First-principles data

LDA predicts that a bilayer of SnSSe (Se-Sn-S from the bottom) on SnSe2 in AbC BcA stacking (sites lettered from the bottom, anions in capitals, strained to a common lattice) (remark: not checked against measurements) has an energy relative to AbC AbC stacking of 39.74 meV per unit cell, an interlayer spacing between the facing atomic planes of 2.993 Å, an electrostatic potential step (vacuum above minus below) of -295.4 mV, an interlayer shear mode of rigid layers of 13.5 cm-1 and an interlayer breathing mode of rigid layers of 27.5 cm-1. r2SCAN predicts that a Zn atom (bonded to 4 O; 3.80 Å from the defect) at interstitial H (charge -1; as a hydroxyl; nearest metals Zn at 2.5 Å, Zn at 2.6 Å, Zn at 2.7 Å, In at 2.9 Å and Zn at 3.2 Å) in amorphous InZnO_x (In/Zn = 1/1) (remark: such values missed their lab check; a learned potential made the glass; it may ionize in a larger cell; metals trap two of the electrons, and in HSE06 such forms are almost never as stable as charge +1) has a quadrupole coupling C_Q of ⁶⁷Zn of 34.9 MHz and a field-gradient asymmetry η of 0.39. r2SCAN ΔSCF on r2SCAN+rVV10 geometries predicts that a C atom (in C2H3O2; bonded to 2 O and C) of reacted acetic acid (split into C2H3O2 (on Al) and H (on O)) on bare amorphous Al2O3 (coverage 0.90 per nm²) (remark: not checked against measurements; one small patch, and a learned potential made the glass; other products may be lower; less sure, as electrons probably drifted into a level that the hole pulls down) has a core-level C 1s binding-energy shift (relative to C bonded to 2 O and C in gaseous AcOH) of -0.69 eV and a final-state (screening) part of the C 1s shift (relative to C bonded to 2 O and C in gaseous AcOH) of -1.17 eV. RPBE//r2SCAN+rVV10 gives the etch step (*N)3Si(NH2) + HCl(g) → (*N)3SiCl + NH3(g) (HCl replacing NH2) on a-Si3N4 with 4.3 NH2/nm² and 4.3 NH/nm² (at the silicon atom originally bound to nitrogen at 1.73, 1.73, 1.79 and 1.79 Å, with the 1.73 Å bond being cleaved, 1.16 nm² slab model) (remark: r2SCAN+rVV10 missed its lab check on barriers; a higher saddle may lie on the way; its edge-sharing tetrahedra may be unusually reactive; one patch of a glass that a learned potential made; one site of one small amorphous model; the saddle covers only a later part of the step; the saddle covers only part of the step; the surface is metastable, as it has a lower form) a reverse barrier (from the adsorbed products) of 1.06 eV. ωB97X-D3(BJ) predicts that the pre-reaction complex of the gas-phase oxidative addition Ru(CH2CHCHCH2)(CO)2 + CH3CH2I → Ru(CH2CHCHCH2)(C2H5)I(CO)2 (singlet spin state) has an entropy at 298 K and 1 bar relative to the separated reactants of -179.8 J/(mol K) and a total Hirshfeld charge on the first reactant's atoms of -0.20 e. RPBE predicts that P at the Ru(0001)/TiN(001) coincidence interface (interfacial solute density of one atom per 1.01 nm², 16:11 surface cells in coincidence at 4.3°, TiN side strained by 3.1% and -0.2%) (remark: the same calculation in r2SCAN missed its lab check; an idealized interface, with no sites tried inside the TiN) has a Rice-Wang change in the work of separation per solute atom (negative if embrittling) (solute on the Ru fracture surface) of -0.61 eV. r2SCAN gives the O_Sb defect in gallium antimonide (GaSb) (charge +1, C3v symmetry, local vibrational mode: the 2nd highest of 3) a share of the mode's kinetic energy (on the defect's O) of 0.66, a share of the mode's kinetic energy (on a Ga 2.03 Å from the defect's O, the highest in share of 3 such) of 0.10, a share of the mode's kinetic energy (on a Ga 2.03 Å from the defect's O, the 2nd highest in share of 3 such) of 0.10, a share of the mode's kinetic energy (on a Ga 2.03 Å from the defect's O, the 3rd highest in share of 3 such) of 0.10 and an angle of the motion from a ⟨111⟩ direction (for the defect's O) of 0 degrees. r2SCAN predicts that an O atom (bonded to 2 In, 1 Ga and 1 Zn at 1.99 to 2.34 Å) in amorphous In-Ga-Zn oxide (In:Ga:Zn = 3:1:1) (defect-free, quenched sample 5) (remark: such values missed their lab check; a learned potential made the glass) has a quadrupole coupling C_Q of ¹⁷O of -2.08 MHz and a field-gradient asymmetry η of 0.78.